{"compound": "diamond (C)", "system": "(Be_C + Ge_C) complex, charge -1, spin 1/2, about C3v symmetry, nucleus: C with 3 C at 1.51 to 1.53 Å and 1 Be at 1.61 Å, 2.52 Å from the atom with the most spin, mean of 3 alike", "method": "HSE06 hybrid DFT", "principal ¹³C hyperfine value (smallest in size) [MHz]": 13.1, "principal ¹³C hyperfine value (middle in size) [MHz]": 13.5, "principal ¹³C hyperfine value (largest in size) [MHz]": 37.6, "core-polarization part of the isotropic ¹³C hyperfine coupling [MHz]": -8.45}
{"compound": "4H-SiC", "system": "(B_C + Si_C) complex, 4H polytype, charge 0, spin 1/2, on the quasi-cubic site of C and the quasi-cubic site of C, about C1 symmetry, nucleus: C with 4 Si at 1.88 to 1.90 Å, 6.15 Å from the atom with the most spin", "method": "HSE06 hybrid DFT", "principal ¹³C hyperfine value (smallest in size) [MHz]": 9.93, "principal ¹³C hyperfine value (middle in size) [MHz]": 10.0, "principal ¹³C hyperfine value (largest in size) [MHz]": 22.2, "core-polarization part of the isotropic ¹³C hyperfine coupling [MHz]": -4.23}